Relaxed structures from a DFT study of the reaction Si-H* + Ti(NMe2)4 → Si-NMe2* + TiH(NMe2)3 (ligand's swap with surface hydrogen) on Si(100)-(2×1), with one H on each dimer atom

They can include metastable forms, forms that only their symmetry keeps from distorting, and reference structures, such as a clean host or a free molecule. Many lattices were held, and may come from another functional. Learned potentials proposed many of the starting structures, and made any amorphous part.

A slab (8 C, 48 H, 4 N, 56 Si and 1 Ti atoms), relaxed in r2SCAN+rVV10 with the first 32 atoms held:
117
Lattice="10.8715 0 0 0 10.8715 0 0 0 30" pbc="T T F"
H 0.806 0.806 6.005
H 6.239 0.804 6
H 1.912 1.912 6.005
H 7.35 1.914 6
H 3.524 3.524 6.005
H 8.957 3.522 6
H 4.63 4.63 6.005
H 10.068 4.632 6
H 0.804 6.239 6
H 6.242 6.242 6.005
H 7.348 7.348 6.005
H 1.914 7.35 6
H 3.522 8.957 6
H 8.959 8.959 6.005
H 4.632 10.068 6
H 10.066 10.066 6.005
Si 0 0 6.928
Si 5.436 0 6.928
Si 2.718 2.718 6.928
Si 8.154 2.718 6.928
Si 0 5.436 6.928
Si 5.436 5.436 6.928
Si 2.718 8.154 6.928
Si 8.154 8.154 6.928
Si 4.077 1.359 8.287
Si 9.513 1.359 8.287
Si 1.359 4.077 8.287
Si 6.795 4.077 8.287
Si 4.077 6.795 8.287
Si 9.513 6.795 8.287
Si 1.359 9.513 8.287
Si 6.795 9.513 8.287
Si 8.132 0.023 9.643
Si 5.46 2.693 9.641
Si 10.847 2.741 9.642
Si 8.177 5.412 9.642
Si 2.694 5.46 9.642
Si 0.02 8.131 9.642
Si 5.415 8.175 9.642
Si 2.743 10.848 9.641
Si 1.359 1.359 10.911
Si 4.078 4.076 10.911
Si 6.797 6.794 10.918
Si 9.51 9.511 10.919
Si 6.799 1.361 11.084
Si 9.509 4.075 11.084
Si 1.355 6.794 11.08
Si 4.08 9.512 11.08
Si 0.002 0 12.228
Si 2.715 2.721 12.222
Si 5.441 5.427 12.228
Si 8.15 8.155 12.238
Si 5.442 -0.001 12.48
Si 8.155 2.718 12.493
Si 10.866 5.434 12.483
Si 2.717 8.153 12.473
Si 9.593 1.276 13.725
Si 4.003 1.439 13.704
Si 1.43 3.996 13.718
Si 6.719 4.155 13.739
Si 4.149 6.712 13.702
Si 9.434 6.871 13.729
Si 6.873 9.44 13.734
Si 1.287 9.586 13.716
Si 2.226 0.504 14.924
Si 0.516 2.198 14.938
Si 4.913 3.228 14.934
Si 3.217 4.933 14.928
Si 5.921 7.647 14.93
Si 10.373 8.66 14.939
Si 8.674 10.361 14.948
Si 7.638 5.956 14.953
H 2.639 0.132 16.308
H 0.151 2.566 16.337
H 5.248 2.847 16.337
H 2.845 5.314 16.323
H 5.496 8.005 16.315
H 10.762 8.282 16.331
H 8.012 5.598 16.354
H 8.336 10.735 16.35
H 8.457 2.875 16.522
H 7.296 1.663 17.102
H 7.608 8.649 17.212
C 7.939 2.487 17.419
H 7.294 3.305 17.785
H 5.822 10.356 17.765
H 1.308 10.098 18.126
H 0.848 0.935 18.25
H 10.28 3.609 18.188
H 9.021 8.56 18.273
C 7.948 8.76 18.256
N 8.866 2.05 18.428
C 0.987 0.016 18.825
H 7.433 7.976 18.837
N 7.66 10.078 18.766
C 6.242 10.36 18.786
C 9.654 3.142 18.965
H 6.044 0.473 19.22
H 9.017 3.934 19.394
H 5.682 9.614 19.372
H 1.813 0.173 19.538
Ti 8.918 0.462 19.494
N 10.635 10.523 19.493
H 0.179 8.45 19.616
H 10.323 2.786 19.758
C 10.745 9.296 20.253
H 6.961 2.346 20.459
H 9.781 9.031 20.707
H 0.612 9.382 21.067
N 8.396 1.034 21.262
C 7.308 1.973 21.428
H 6.445 1.52 21.944
H 7.619 2.846 22.026
H 9.773 10.796 22.393
C 8.929 0.605 22.533
H 8.173 0.085 23.144
H 9.289 1.462 23.127

A slab (8 C, 48 H, 4 N, 56 Si and 1 Ti atoms), relaxed in r2SCAN+rVV10 with the first 32 atoms held:
117
Lattice="10.8715 0 0 0 10.8715 0 0 0 30" pbc="T T F"
H 0.806 0.806 6.005
H 6.239 0.804 6
H 1.912 1.912 6.005
H 7.35 1.914 6
H 3.524 3.524 6.005
H 8.957 3.522 6
H 4.63 4.63 6.005
H 10.068 4.632 6
H 0.804 6.239 6
H 6.242 6.242 6.005
H 7.348 7.348 6.005
H 1.914 7.35 6
H 3.522 8.957 6
H 8.959 8.959 6.005
H 4.632 10.068 6
H 10.066 10.066 6.005
Si 0 0 6.928
Si 5.436 0 6.928
Si 2.718 2.718 6.928
Si 8.154 2.718 6.928
Si 0 5.436 6.928
Si 5.436 5.436 6.928
Si 2.718 8.154 6.928
Si 8.154 8.154 6.928
Si 4.077 1.359 8.287
Si 9.513 1.359 8.287
Si 1.359 4.077 8.287
Si 6.795 4.077 8.287
Si 4.077 6.795 8.287
Si 9.513 6.795 8.287
Si 1.359 9.513 8.287
Si 6.795 9.513 8.287
Si 8.133 0.027 9.643
Si 5.468 2.686 9.637
Si 10.848 2.735 9.643
Si 8.174 5.416 9.65
Si 2.694 5.46 9.635
Si 0.016 8.136 9.637
Si 5.413 8.178 9.642
Si 2.74 10.85 9.647
Si 1.347 1.351 10.927
Si 4.082 4.07 10.892
Si 6.802 6.813 10.926
Si 9.509 9.516 10.918
Si 6.8 1.356 11.09
Si 9.504 4.058 11.082
Si 1.349 6.795 11.063
Si 4.093 9.526 11.082
Si 2.726 2.719 12.209
Si 5.439 5.424 12.207
Si 8.14 8.197 12.251
Si 10.856 10.861 12.259
Si 2.711 8.159 12.442
Si 8.157 2.7 12.512
Si 10.866 5.423 12.456
Si 5.48 10.853 12.501
Si 4.02 1.435 13.687
Si 1.444 4.009 13.692
Si 6.71 4.157 13.733
Si 4.136 6.72 13.655
Si 9.425 6.856 13.677
Si 1.297 9.572 13.72
Si 9.6 1.273 13.785
Si 6.968 9.516 13.811
Si 5.9 7.683 14.84
Si 2.246 0.504 14.908
Si 0.567 2.215 14.921
Si 4.885 3.252 14.916
Si 3.209 4.963 14.901
Si 7.604 6.002 14.897
Si 10.411 8.568 14.921
Si 8.87 10.387 15.253
H 8.367 2.206 16.035
H 5.46 7.944 16.248
H 10.071 0.084 16.336
H 2.661 0.153 16.299
H 6.489 1.019 16.309
H 0.27 2.574 16.341
H 5.206 2.898 16.334
H 9.125 3.77 16.305
H 2.836 5.341 16.299
H 7.951 5.749 16.327
H 10.857 8.052 16.252
H 5.868 10.232 16.292
C 6.53 0.055 16.82
C 8.451 3.028 16.76
H 7.457 3.486 16.86
H 7.69 8.307 16.887
N 7.917 10.439 16.86
C 8.006 9.129 17.539
H 0.608 9.384 17.68
H 6.155 0.182 17.839
H 9.043 8.928 17.841
N 8.943 2.554 18.029
Ti 9.329 0.708 18.068
H 2.035 10.229 18.288
H 7.38 9.136 18.435
C 0.99 9.969 18.519
N 0.193 0.278 18.737
H 9.778 4.337 18.79
C 9.001 3.593 19.026
H 8.042 4.131 19.088
H 6.863 1.74 19.448
H 1.008 9.323 19.415
H 1.76 1.469 19.487
N 8.417 0.356 19.75
C 0.76 1.112 19.774
H 0.135 1.987 19.961
H 9.213 3.166 20.009
C 7.155 0.946 20.139
H 6.34 0.201 20.171
H 9.774 9.781 20.44
H 0.863 0.559 20.723
C 8.81 10.219 20.707
H 8.071 9.4 20.77
H 7.217 1.378 21.152
H 8.892 10.641 21.722

A slab (8 C, 48 H, 4 N, 56 Si and 1 Ti atoms), relaxed in r2SCAN+rVV10 with the first 32 atoms held:
117
Lattice="10.8715 0 0 0 10.8715 0 0 0 30" pbc="T T F"
H 0.806 0.806 6.005
H 6.239 0.804 6
H 1.912 1.912 6.005
H 7.35 1.914 6
H 3.524 3.524 6.005
H 8.957 3.522 6
H 4.63 4.63 6.005
H 10.068 4.632 6
H 0.804 6.239 6
H 6.242 6.242 6.005
H 7.348 7.348 6.005
H 1.914 7.35 6
H 3.522 8.957 6
H 8.959 8.959 6.005
H 4.632 10.068 6
H 10.066 10.066 6.005
Si 0 0 6.928
Si 5.436 0 6.928
Si 2.718 2.718 6.928
Si 8.154 2.718 6.928
Si 0 5.436 6.928
Si 5.436 5.436 6.928
Si 2.718 8.154 6.928
Si 8.154 8.154 6.928
Si 4.077 1.359 8.287
Si 9.513 1.359 8.287
Si 1.359 4.077 8.287
Si 6.795 4.077 8.287
Si 4.077 6.795 8.287
Si 9.513 6.795 8.287
Si 1.359 9.513 8.287
Si 6.795 9.513 8.287
Si 8.133 0.028 9.643
Si 5.469 2.687 9.637
Si 10.848 2.734 9.643
Si 2.694 5.46 9.635
Si 0.016 8.137 9.637
Si 5.413 8.178 9.642
Si 2.741 10.849 9.647
Si 8.174 5.417 9.65
Si 1.349 1.35 10.927
Si 4.084 4.072 10.892
Si 6.803 6.815 10.928
Si 9.509 9.517 10.918
Si 6.801 1.357 11.091
Si 9.505 4.059 11.082
Si 1.35 6.796 11.063
Si 4.094 9.526 11.083
Si 2.728 2.719 12.207
Si 5.441 5.427 12.209
Si 8.139 8.2 12.254
Si 10.858 10.86 12.26
Si 2.713 8.16 12.445
Si 8.159 2.702 12.512
Si 10.866 5.425 12.454
Si 5.481 10.854 12.502
Si 4.021 1.435 13.687
Si 1.447 4.011 13.688
Si 6.712 4.16 13.734
Si 4.14 6.723 13.659
Si 9.426 6.857 13.677
Si 1.298 9.572 13.723
Si 9.604 1.275 13.784
Si 6.969 9.521 13.817
Si 5.904 7.686 14.846
Si 2.247 0.506 14.908
Si 0.571 2.219 14.917
Si 4.887 3.253 14.915
Si 3.21 4.964 14.901
Si 7.606 6.004 14.899
Si 10.41 8.568 14.924
Si 8.875 10.392 15.255
H 8.349 2.187 16.027
H 9.112 3.758 16.231
H 10.084 0.083 16.333
H 2.66 0.158 16.3
H 6.48 1.014 16.288
H 0.273 2.58 16.336
H 5.206 2.898 16.333
H 2.836 5.339 16.298
H 7.957 5.751 16.329
H 5.467 7.946 16.255
H 10.852 8.049 16.256
H 5.873 10.223 16.338
C 8.455 3.027 16.728
C 6.538 0.069 16.831
H 7.463 3.486 16.847
H 7.703 8.333 16.922
N 7.928 10.464 16.866
C 8.026 9.162 17.562
H 0.638 9.414 17.654
H 6.177 0.228 17.85
H 9.066 8.965 17.856
N 8.991 2.588 17.991
Ti 9.354 0.739 18.059
H 2.056 10.235 18.316
H 7.409 9.182 18.464
C 1.004 9.977 18.514
N 0.209 0.289 18.738
H 9.876 4.378 18.674
C 9.095 3.654 18.954
H 8.146 4.208 19.028
H 6.914 1.834 19.422
H 0.996 9.312 19.396
H 1.775 1.464 19.516
N 8.44 0.425 19.747
C 0.772 1.104 19.793
H 9.328 3.253 19.943
H 0.148 1.976 19.993
C 7.188 1.045 20.125
H 6.36 0.315 20.164
H 9.774 9.844 20.466
H 0.871 0.535 20.732
C 8.816 10.3 20.724
H 8.065 9.493 20.801
H 7.256 1.489 21.132
H 8.903 10.741 21.731

A slab (8 C, 48 H, 4 N, 56 Si and 1 Ti atoms), relaxed in r2SCAN+rVV10 with the first 32 atoms held:
117
Lattice="10.8715 0 0 0 10.8715 0 0 0 30" pbc="T T F"
H 0.806 0.806 6.005
H 6.239 0.804 6
H 1.912 1.912 6.005
H 7.35 1.914 6
H 3.524 3.524 6.005
H 8.957 3.522 6
H 4.63 4.63 6.005
H 10.068 4.632 6
H 0.804 6.239 6
H 6.242 6.242 6.005
H 7.348 7.348 6.005
H 1.914 7.35 6
H 3.522 8.957 6
H 8.959 8.959 6.005
H 4.632 10.068 6
H 10.066 10.066 6.005
Si 0 0 6.928
Si 5.436 0 6.928
Si 2.718 2.718 6.928
Si 8.154 2.718 6.928
Si 0 5.436 6.928
Si 5.436 5.436 6.928
Si 2.718 8.154 6.928
Si 8.154 8.154 6.928
Si 4.077 1.359 8.287
Si 9.513 1.359 8.287
Si 1.359 4.077 8.287
Si 6.795 4.077 8.287
Si 4.077 6.795 8.287
Si 9.513 6.795 8.287
Si 1.359 9.513 8.287
Si 6.795 9.513 8.287
Si 8.134 0.024 9.642
Si 5.463 2.69 9.639
Si 10.847 2.739 9.644
Si 8.176 5.414 9.644
Si 2.694 5.46 9.639
Si 0.019 8.132 9.639
Si 5.412 8.178 9.642
Si 2.739 10.852 9.644
Si 1.355 1.358 10.924
Si 4.075 4.07 10.903
Si 6.798 6.802 10.919
Si 9.51 9.511 10.918
Si 6.803 1.36 11.083
Si 9.508 4.071 11.084
Si 1.352 6.795 11.074
Si 4.084 9.523 11.081
Si 2.718 2.723 12.229
Si 5.439 5.423 12.211
Si 8.148 8.167 12.244
Si -0.001 10.859 12.241
Si 5.454 0.005 12.485
Si 8.157 2.713 12.499
Si 10.865 5.433 12.473
Si 2.712 8.161 12.46
Si 9.597 1.271 13.745
Si 4.01 1.438 13.709
Si 1.423 4.003 13.717
Si 6.712 4.157 13.732
Si 4.142 6.715 13.67
Si 9.438 6.873 13.713
Si 1.299 9.585 13.728
Si 6.893 9.466 13.756
Si 2.247 0.495 14.944
Si 0.547 2.176 14.928
Si 4.896 3.251 14.931
Si 3.207 4.955 14.913
Si 7.628 5.972 14.923
Si 5.908 7.65 14.892
Si 10.398 8.632 14.946
Si 8.727 10.352 15.013
H 7.294 1.677 15.97
H 2.703 0.112 16.307
H 0.148 2.582 16.306
H 5.229 2.913 16.348
H 2.846 5.357 16.307
H 7.975 5.644 16.337
H 5.455 7.959 16.281
H 10.783 8.165 16.308
H 6.177 0.361 16.377
H 0.081 0.077 16.515
H 8.783 3.074 16.61
C 7.118 0.858 16.67
N 8.25 10.799 16.669
H 6.996 9.144 17.155
H 8.725 8.921 17.525
C 7.907 9.643 17.511
H 2.648 2.915 17.554
H 6.987 1.285 17.67
C 8.863 3.394 17.651
H 9.445 4.331 17.662
H 1.047 3.498 18.049
H 7.848 3.641 18.004
Ti 10.542 0.833 18.067
H 0.74 9.143 18.189
C 1.872 2.844 18.338
H 3.406 0.734 18.436
N 1.43 1.478 18.518
N 9.491 2.384 18.465
H 7.731 9.981 18.536
H 10.334 8.219 18.989
C 2.505 0.683 19.071
C 0.142 9.08 19.105
H 2.227 10.505 19.163
H 2.319 3.241 19.264
N 10.28 10.305 19.331
C 9.673 2.849 19.828
H 10.192 3.821 19.854
H 0.82 8.851 19.943
H 2.797 1.048 20.07
H 8.708 2.974 20.343
H 10.275 2.141 20.406
H 8.843 9.402 20.576
C 9.524 10.269 20.557
H 8.918 0.299 20.67
H 10.181 10.18 21.439

A slab (8 C, 48 H, 4 N, 56 Si and 1 Ti atoms), relaxed in r2SCAN+rVV10 with the first 32 atoms held:
117
Lattice="10.8715 0 0 0 10.8715 0 0 0 30" pbc="T T F"
H 0.806 0.806 6.005
H 6.239 0.804 6
H 1.912 1.912 6.005
H 7.35 1.914 6
H 3.524 3.524 6.005
H 8.957 3.522 6
H 4.63 4.63 6.005
H 10.068 4.632 6
H 0.804 6.239 6
H 6.242 6.242 6.005
H 7.348 7.348 6.005
H 1.914 7.35 6
H 3.522 8.957 6
H 8.959 8.959 6.005
H 4.632 10.068 6
H 10.066 10.066 6.005
Si 0 0 6.928
Si 5.436 0 6.928
Si 2.718 2.718 6.928
Si 8.154 2.718 6.928
Si 0 5.436 6.928
Si 5.436 5.436 6.928
Si 2.718 8.154 6.928
Si 8.154 8.154 6.928
Si 4.077 1.359 8.287
Si 9.513 1.359 8.287
Si 1.359 4.077 8.287
Si 6.795 4.077 8.287
Si 4.077 6.795 8.287
Si 9.513 6.795 8.287
Si 1.359 9.513 8.287
Si 6.795 9.513 8.287
Si 8.129 0.022 9.643
Si 5.462 2.691 9.641
Si 10.848 2.742 9.641
Si 8.177 5.413 9.643
Si 2.695 5.457 9.642
Si 0.021 8.133 9.642
Si 5.415 8.177 9.642
Si 2.743 10.848 9.642
Si 1.361 1.36 10.912
Si 4.08 4.073 10.911
Si 6.797 6.797 10.917
Si 9.508 9.512 10.918
Si 6.794 1.356 11.086
Si 9.509 4.073 11.082
Si 1.36 6.797 11.078
Si 4.082 9.515 11.083
Si 10.867 0.007 12.223
Si 2.725 2.713 12.227
Si 5.438 5.432 12.223
Si 8.152 8.154 12.24
Si 8.151 2.712 12.487
Si 10.869 5.437 12.473
Si 2.721 8.157 12.475
Si 5.439 10.869 12.496
Si 9.587 1.278 13.729
Si 3.998 1.433 13.735
Si 1.437 4.005 13.701
Si 6.716 4.151 13.721
Si 4.155 6.719 13.709
Si 9.439 6.866 13.724
Si 6.878 9.436 13.744
Si 1.281 9.592 13.703
Si 2.19 0.51 14.932
Si 0.51 2.225 14.922
Si 4.915 3.241 14.935
Si 3.215 4.939 14.926
Si 7.65 5.933 14.941
Si 5.945 7.63 14.938
Si 10.381 8.654 14.931
Si 8.678 10.356 14.959
H 2.509 0.129 16.337
H 0.169 2.625 16.317
H 5.271 2.896 16.341
H 2.835 5.316 16.32
H 8.021 5.55 16.337
H 5.55 7.969 16.335
H 10.804 8.269 16.309
H 8.32 10.722 16.364
H 4.925 0.578 16.721
H 8.622 2.254 16.664
H 6.078 10.167 17.137
H 7.117 2.594 17.545
H 8.422 8.063 17.549
C 5.207 10.722 17.501
H 4.37 10.009 17.596
C 8.19 2.432 17.665
H 10.402 0.798 17.997
H 8.644 3.363 18.043
H 9.521 9.276 18.229
C 8.754 8.542 18.49
N 8.424 1.33 18.562
H 4.044 2.019 18.588
H 6.264 7.658 18.661
N 5.505 0.505 18.755
C 9.82 1.123 18.878
H 9.23 7.752 19.095
N 7.658 9.164 19.184
C 4.378 1.233 19.284
H 10.293 2.041 19.264
Ti 7.238 0.145 19.471
H 3.513 0.571 19.458
C 6.628 8.211 19.543
H 9.932 0.348 19.648
H 5.767 8.718 19.993
H 4.642 1.705 20.234
H 6.995 7.467 20.269
H 7.56 2.634 20.957
N 7.209 0.598 21.332
C 7.404 1.954 21.799
H 6.907 9.523 22.056
H 6.532 2.312 22.37
C 7.03 10.543 22.427
H 8.28 2.03 22.466
H 6.143 10.796 23.03
H 7.897 10.549 23.108

A slab (8 C, 48 H, 4 N, 56 Si and 1 Ti atoms), relaxed in r2SCAN+rVV10 with the first 32 atoms held:
117
Lattice="10.8715 0 0 0 10.8715 0 0 0 30" pbc="T T F"
H 0.806 0.806 6.005
H 6.239 0.804 6
H 1.912 1.912 6.005
H 7.35 1.914 6
H 3.524 3.524 6.005
H 8.957 3.522 6
H 4.63 4.63 6.005
H 10.068 4.632 6
H 0.804 6.239 6
H 6.242 6.242 6.005
H 7.348 7.348 6.005
H 1.914 7.35 6
H 3.522 8.957 6
H 8.959 8.959 6.005
H 4.632 10.068 6
H 10.066 10.066 6.005
Si 0 0 6.928
Si 5.436 0 6.928
Si 2.718 2.718 6.928
Si 8.154 2.718 6.928
Si 0 5.436 6.928
Si 5.436 5.436 6.928
Si 2.718 8.154 6.928
Si 8.154 8.154 6.928
Si 4.077 1.359 8.287
Si 9.513 1.359 8.287
Si 1.359 4.077 8.287
Si 6.795 4.077 8.287
Si 4.077 6.795 8.287
Si 9.513 6.795 8.287
Si 1.359 9.513 8.287
Si 6.795 9.513 8.287
Si 8.13 0.023 9.643
Si 5.46 2.693 9.642
Si 10.85 2.74 9.642
Si 8.177 5.411 9.641
Si 2.695 5.458 9.642
Si 0.023 8.132 9.642
Si 5.411 8.179 9.641
Si 2.74 10.849 9.642
Si 1.36 1.359 10.918
Si 4.076 4.073 10.914
Si 6.795 6.796 10.909
Si 9.512 9.514 10.917
Si 6.794 1.357 11.084
Si 9.511 4.073 11.081
Si 1.361 6.797 11.08
Si 4.076 9.516 11.083
Si 10.867 0.004 12.234
Si 2.724 2.712 12.235
Si 5.433 5.439 12.22
Si 8.152 8.151 12.226
Si 5.434 0.001 12.489
Si 8.153 2.714 12.484
Si 0 5.435 12.474
Si 2.717 8.159 12.482
Si 9.584 1.279 13.735
Si 4.001 1.434 13.741
Si 1.435 4.002 13.712
Si 6.715 4.156 13.708
Si 4.155 6.722 13.714
Si 9.438 6.868 13.713
Si 6.872 9.432 13.719
Si 1.279 9.593 13.722
Si 0.507 2.22 14.938
Si 4.925 3.245 14.934
Si 3.219 4.939 14.928
Si 7.651 5.935 14.929
Si 5.95 7.637 14.932
Si 10.364 8.654 14.934
Si 8.657 10.351 14.944
Si 2.201 0.509 14.95
H 2.555 0.127 16.349
H 0.148 2.622 16.33
H 5.306 2.919 16.337
H 2.844 5.315 16.324
H 8.028 5.54 16.318
H 5.581 8.005 16.329
H 10.749 8.261 16.321
H 8.268 10.687 16.345
H 5.281 10.669 16.556
H 10.496 0.171 17.237
H 6.389 0.995 17.249
C 5.565 0.32 17.491
H 8.731 2.048 17.509
H 7.881 8.21 17.625
H 4.697 0.937 17.781
H 4.465 8.846 17.989
H 9.131 7.154 18.309
C 10.338 10.838 18.312
C 8.141 7.601 18.499
H 10.505 9.772 18.481
N 5.94 10.265 18.527
C 8.735 1.75 18.572
H 7.413 6.774 18.554
N 9.016 0.34 18.739
H 0.242 0.533 18.855
C 4.854 9.375 18.875
H 7.751 2.002 18.99
H 9.48 2.376 19.088
H 4.004 9.918 19.323
Ti 7.589 10.223 19.532
H 5.187 8.616 19.592
N 8.14 8.405 19.703
H 9.511 7.219 20.789
C 8.497 7.642 20.874
H 7.809 6.793 21.029
N 7.353 10.864 21.319
H 9.243 0.887 21.476
H 5.399 10.106 21.493
H 8.463 8.276 21.763
C 8.337 0.741 22.07
C 6.134 10.669 22.073
H 5.673 0.758 22.355
H 7.955 1.731 22.366
H 8.619 0.215 22.997
H 6.325 10.113 23.006

A slab (8 C, 48 H, 4 N, 56 Si and 1 Ti atoms), relaxed in r2SCAN+rVV10 with the first 32 atoms held:
117
Lattice="10.8715 0 0 0 10.8715 0 0 0 30" pbc="T T F"
H 0.806 0.806 6.005
H 6.239 0.804 6
H 1.912 1.912 6.005
H 7.35 1.914 6
H 3.524 3.524 6.005
H 8.957 3.522 6
H 4.63 4.63 6.005
H 10.068 4.632 6
H 0.804 6.239 6
H 6.242 6.242 6.005
H 7.348 7.348 6.005
H 1.914 7.35 6
H 3.522 8.957 6
H 8.959 8.959 6.005
H 4.632 10.068 6
H 10.066 10.066 6.005
Si 0 0 6.928
Si 5.436 0 6.928
Si 2.718 2.718 6.928
Si 8.154 2.718 6.928
Si 0 5.436 6.928
Si 5.436 5.436 6.928
Si 2.718 8.154 6.928
Si 8.154 8.154 6.928
Si 4.077 1.359 8.287
Si 9.513 1.359 8.287
Si 1.359 4.077 8.287
Si 6.795 4.077 8.287
Si 4.077 6.795 8.287
Si 9.513 6.795 8.287
Si 1.359 9.513 8.287
Si 6.795 9.513 8.287
Si 8.131 0.024 9.643
Si 5.46 2.693 9.641
Si 10.846 2.742 9.642
Si 8.177 5.413 9.642
Si 2.694 5.46 9.641
Si 0.02 8.131 9.642
Si 5.414 8.175 9.643
Si 2.742 10.849 9.64
Si 1.358 1.359 10.91
Si 4.079 4.077 10.91
Si 6.797 6.794 10.919
Si 9.51 9.512 10.918
Si 6.799 1.362 11.083
Si 9.508 4.076 11.084
Si 1.354 6.794 11.08
Si 4.079 9.513 11.08
Si 0.003 0 12.226
Si 2.713 2.724 12.219
Si 5.442 5.426 12.229
Si 8.15 8.157 12.238
Si 5.441 0.001 12.477
Si 8.154 2.719 12.494
Si 10.864 5.436 12.483
Si 2.715 8.153 12.473
Si 9.594 1.277 13.721
Si 4.001 1.442 13.699
Si 1.428 3.997 13.718
Si 6.719 4.155 13.743
Si 4.148 6.713 13.701
Si 9.433 6.874 13.728
Si 6.871 9.444 13.733
Si 1.285 9.586 13.716
Si 2.227 0.504 14.919
Si 0.517 2.197 14.935
Si 4.908 3.228 14.933
Si 3.215 4.935 14.927
Si 5.919 7.65 14.927
Si 10.37 8.663 14.94
Si 8.672 10.366 14.947
Si 7.636 5.961 14.952
H 2.646 0.132 16.302
H 0.15 2.56 16.334
H 5.233 2.842 16.336
H 2.842 5.316 16.322
H 5.493 8.008 16.312
H 10.756 8.285 16.334
H 8.333 10.752 16.345
H 8.452 2.939 16.413
H 8.012 5.613 16.355
H 7.312 1.733 17.048
C 7.944 2.579 17.328
H 7.446 8.77 17.316
H 7.289 3.401 17.664
H 5.744 10.531 17.873
H 10.257 3.775 18.019
H 1.337 10.208 18.116
H 0.906 1.054 18.216
N 8.883 2.198 18.348
H 8.937 8.714 18.267
C 7.866 8.921 18.324
C 1.016 0.137 18.801
C 9.659 3.324 18.827
N 7.627 10.264 18.795
C 6.216 10.57 18.87
H 7.396 8.167 18.978
H 9.013 4.118 19.239
H 6.054 0.705 19.27
N 10.644 10.672 19.447
H 1.828 0.285 19.531
Ti 8.938 0.634 19.452
H 5.675 9.86 19.516
H 10.351 3.012 19.618
H 0.14 8.593 19.598
C 10.722 9.453 20.223
H 7.038 2.571 20.451
H 9.749 9.215 20.675
H 0.585 9.532 21.04
N 8.493 1.262 21.22
C 7.425 2.219 21.413
H 6.582 1.79 21.98
H 7.774 3.103 21.973
H 9.917 0.174 22.312
C 9.085 0.863 22.474
H 9.476 1.732 23.029
H 8.355 0.364 23.134

A slab (8 C, 48 H, 4 N, 56 Si and 1 Ti atoms), relaxed in r2SCAN+rVV10 with the first 32 atoms held:
117
Lattice="10.8715 0 0 0 10.8715 0 0 0 30" pbc="T T F"
H 0.806 0.806 6.006
H 6.239 0.804 6
H 1.912 1.912 6.006
H 7.35 1.914 6
H 3.524 3.524 6.006
H 8.957 3.522 6
H 4.63 4.63 6.006
H 10.068 4.632 6
H 0.804 6.239 6
H 6.242 6.242 6.006
H 7.348 7.348 6.006
H 1.914 7.35 6
H 3.522 8.957 6
H 8.959 8.959 6.006
H 4.632 10.068 6
H 10.066 10.066 6.006
Si 0 0 6.928
Si 5.436 0 6.928
Si 2.718 2.718 6.928
Si 8.154 2.718 6.928
Si 0 5.436 6.928
Si 5.436 5.436 6.928
Si 2.718 8.154 6.928
Si 8.154 8.154 6.928
Si 4.077 1.359 8.287
Si 9.513 1.359 8.287
Si 1.359 4.077 8.287
Si 6.795 4.077 8.287
Si 4.077 6.795 8.287
Si 9.513 6.795 8.287
Si 1.359 9.513 8.287
Si 6.795 9.513 8.287
Si 8.131 0.022 9.644
Si 5.461 2.692 9.641
Si 10.848 2.742 9.642
Si 8.177 5.413 9.642
Si 2.694 5.46 9.642
Si 0.021 8.132 9.643
Si 5.415 8.177 9.643
Si 2.743 10.849 9.641
Si 1.361 1.36 10.912
Si 4.078 4.074 10.91
Si 6.798 6.797 10.918
Si 9.51 9.511 10.921
Si 6.796 1.358 11.085
Si 9.51 4.076 11.083
Si 1.357 6.797 11.082
Si 4.08 9.514 11.082
Si 0.002 0.004 12.226
Si 2.721 2.717 12.226
Si 5.437 5.432 12.222
Si 8.153 8.153 12.242
Si 8.153 2.716 12.486
Si 10.867 5.438 12.481
Si 2.718 8.157 12.478
Si 5.438 10.87 12.488
Si 9.59 1.279 13.722
Si 4 1.437 13.724
Si 1.434 4.002 13.709
Si 6.715 4.153 13.721
Si 4.153 6.717 13.706
Si 9.436 6.869 13.734
Si 6.873 9.437 13.738
Si 1.284 9.594 13.716
Si 2.21 0.51 14.94
Si 0.508 2.216 14.93
Si 4.917 3.237 14.935
Si 3.217 4.937 14.926
Si 7.64 5.936 14.946
Si 5.933 7.638 14.938
Si 10.372 8.666 14.938
Si 8.669 10.366 14.951
H 2.591 0.13 16.333
H 0.135 2.621 16.315
H 5.273 2.884 16.338
H 2.841 5.315 16.321
H 8.009 5.539 16.338
H 5.51 7.996 16.323
H 10.769 8.301 16.33
H 8.332 10.743 16.355
H 7.879 2.267 16.622
H 8.313 7.996 17.212
H 6.036 0.548 17.252
C 8.035 2.381 17.711
H 7.038 9.077 17.796
H 10.796 10.859 17.759
H 9.086 2.631 17.877
H 7.419 3.239 18.029
C 7.825 8.393 18.122
H 0.954 1.346 18.242
C 6.291 0.826 18.291
N 7.685 1.185 18.431
C 0.485 0.416 18.599
H 5.628 1.657 18.58
H 7.343 7.534 18.619
H 10.358 7.715 18.597
H 1.298 10.585 18.849
H 6.043 10.843 18.935
N 8.768 9.059 18.981
C 9.811 8.167 19.441
Ti 8.698 0.022 19.565
N 10.485 0.66 19.731
H 9.401 7.338 20.041
H 10.535 8.705 20.061
H 0.764 2.207 20.592
C 0.315 1.235 20.853
H 7.106 2.022 21.051
H 1.137 0.584 21.195
N 7.928 0.11 21.312
H 10.5 1.387 21.688
C 7.164 1.234 21.807
H 8.579 9.069 21.884
H 6.136 0.939 22.077
C 8.001 9.909 22.278
H 6.999 9.532 22.544
H 7.622 1.665 22.712
H 8.479 10.242 23.213
